Simulation summary

PbSnO2, sheet, +2% uniaxial strain in its plane, at right angles to a shortest lattice vector
functional: optB88-vdW
directionally averaged hole effective mass (harmonic mean): 4.243 m_0